Cu2PtSn intermetallic in No. 59, 119Sn Mössbauer spectroscopy by DFT-r2SCAN -> isomer shift (IS) at the Sn site relative to CaSnO3 or SnO2 1.47 mm/s, Sn Mössbauer ΔEQ -0.40 mm/s, Vzz(Sn) 4.62 ×10²¹ V/m², tin electric field gradient (EFG) asymmetry parameter 0.52
SrRhPdSn2 intermetallic in No. 119, 119Sn Mössbauer spectroscopy by DFT-r2SCAN -> isomer shift (IS) at the Sn site relative to CaSnO3 or SnO2 1.82 mm/s, Sn Mössbauer ΔEQ -0.89 mm/s, Vzz(Sn) 9.74 ×10²¹ V/m², tin electric field gradient (EFG) asymmetry parameter 0.78
Cr6AlSn intermetallic in No. 148, 119Sn Mössbauer spectroscopy by DFT-r2SCAN -> isomer shift (IS) at the Sn site relative to CaSnO3 or SnO2 1.51 mm/s, Sn Mössbauer ΔEQ -0.55 mm/s, Vzz(Sn) 6.59 ×10²¹ V/m², tin electric field gradient (EFG) asymmetry parameter 0.00
Ni3SnSe4 in C2, 119Sn Mössbauer spectrum by DFT-r2SCAN -> isomer shift (IS) at the Sn site relative to CaSnO3 or SnO2 2.33 mm/s, Sn Mössbauer ΔEQ -0.07 mm/s, Vzz(Sn) 0.80 ×10²¹ V/m², tin electric field gradient (EFG) asymmetry parameter 0.72
NaLiBaSn in F-43m, 119Sn Mössbauer spectrum by DFT-r2SCAN -> isomer shift (IS) at the Sn site relative to CaSnO3 or SnO2 1.81 mm/s, Sn Mössbauer ΔEQ 0.00 mm/s
BeCrSnF6 (beryllium chromium tin fluoride) in No. 1, 119Sn Mössbauer spectroscopy by r2SCAN+rVV10 -> isomer shift (IS) at the Sn site relative to CaSnO3 or SnO2 3.79 mm/s, Sn Mössbauer ΔEQ 1.69 mm/s, Vzz(Sn) -20.0 ×10²¹ V/m², tin electric field gradient (EFG) asymmetry parameter 0.36
SrSn2Te4 (strontium tin telluride) in No. 63, 119Sn Mössbauer spectroscopy by r2SCAN+rVV10 -> isomer shift (IS) at the Sn site relative to CaSnO3 or SnO2 3.14 mm/s, Sn Mössbauer ΔEQ 1.05 mm/s, Vzz(Sn) -12.6 ×10²¹ V/m², tin electric field gradient (EFG) asymmetry parameter 0.03
Ag6AlSn intermetallic in No. 123, 119Sn Mössbauer spectroscopy by DFT-r2SCAN -> isomer shift (IS) at the Sn site relative to CaSnO3 or SnO2 2.08 mm/s, Sn Mössbauer ΔEQ -0.16 mm/s, Vzz(Sn) 1.90 ×10²¹ V/m², tin electric field gradient (EFG) asymmetry parameter 0.00